First-principles data

the ordered Cs0.5Rb0.5CdBr0.5Cl2.5 (101) surface (Pmc2_1) was studied in r2SCAN+rVV10, where its surface energy equals 0.4 J/m2.
Within r²SCAN, the tetragonal indium monotelluride (110) surface (I4/mcm) is found to have an ionization potential (IP) of 4.4 eV.
boron arsenide (BAs) (P6_3mc) was studied in HSE, where its ΔEf equals -0.1 eV per atom.
Na2CdSiSe4 (I-42m) was studied in HSE06+D3, where its magnetization M equals 0.0 μ_B/atom.
the VRe4B3 (213) surface (I4/mcm) was studied in r²SCAN, where its surface energy equals 2.7 J/m2.
In2(CN2)3 (Pnnm) was studied in r²SCAN, where its volume equals 14 A^3/atom.
RbTaTeO6 (P2/c) was studied in HSE, where its calculated minimum direct energy gap equals 4.26 eV, its calculated density equals 6.01 g/cc and its decomposition energy ΔEd (compound minus competing phases) equals -93 meV atom⁻¹.
Within r2SCAN+rVV10, the ZnBe2S3 (100) surface (Cmc2_1) is found to have a surface energy of 0.7 J/m2.
WTe2SO12 (P-1) was studied in r2SCAN+D4, where its B0 equals 47 GPa.
Within r²SCAN, Ni5GeTe2 (I4/mmm) is found to have a calculated density of 7.80 g/cc, a decomposition energy ΔEd (compound minus competing phases) of 144 meV atom⁻¹, a crystal binding energy relative to isolated atoms of 4.05 eV per atom and a density of states at the Fermi energy of 0.56 per eV per atom.
A neutral Ge vacancy in GeS2 (I-42d) (Ge-rich) was studied in r²SCAN, where its E_f equals 3.4 eV.
Within GGA-PBEsol, interstitial H in CaNi4Al (Cmmm) is found to have an Eb of one added H atom of 0.56 eV, a relaxation volume Ω_rel of an interstitial hydrogen atom of 2.8 Å³ and a ΔM_tot of the cell on adding one H atom of 0.00 μ_B.
Within r²SCAN, lithium fluoride (LiF) (P6_3/mmc) is found to have a calculated density of 2.31 g/cc and a crystal binding energy relative to isolated atoms of 4.37 eV per atom. When LiF (Fm-3m) is measured, the density is 2.59 g/cm³ and the cohesive energy is 849 kJ/mol (298 K, enthalpy of atomization at 25 C).
LiAlO2 (Fd-3m) was studied in DD-RSH-CAM, where its calculated Eg equals 10.5 eV.
ordered Mg0.25Hg0.75Te (I-42m) was studied in the study of doping limits (r2SCAN+rVV10, against HSE06's band edges), where its Fermi-level limit for hole doping, measured upward from the top of the valence band equals -0.03 eV and its EC − EF at the n-type doping limit equals -0.20 eV.
Within r²SCAN, ordered TiGe1.5Si0.5 (C222_1) is found to have a calculated Eg of 0.0 eV.
Within GGA-PBEsol, the (111) surface of HfIn (Cmcm) is found to have an electron work function of 4.3 eV.
Li2MgV4B10F2 (R-3m) was studied in r²SCAN, where its ΔEf equals -1.1 eV per atom.
Hydrogen at an interstitial site in K2Nb2MoO6 (Amm2) was studied in the study of a defect (r2SCAN, against HSE06's band edges), where its energy of formation of the defect with the Fermi energy at the gap centre, in the growth limit that favours it equals 2.31 eV.
Within r2SCAN+U, PbCu3O4 (Pm-3n) is found to have a B0 of 142 GPa.
Within r²SCAN, Zn3Rh2GeO8 (C2/m) is found to have a calculated density of 6.66 g/cc, a decomposition energy ΔEd (compound minus competing phases) of 0 meV atom⁻¹ and a crystal binding energy relative to isolated atoms of 4.44 eV per atom.
Within r2SCAN+rVV10, chromium diselenide (CrSe2) (Fd-3m) is found to have a ΔEf of -0.6 eV per atom.
the InNHF (100) surface (P2_1) was studied in r2SCAN+rVV10, where its IE (semilocal DFT) equals 6.95 eV and its electron affinity (semilocal DFT) equals 4.95 eV.
Within r²SCAN, the In3Zr6N4 (0001) surface (P-6m2) is found to have a surface energy of 0.7 J/m2.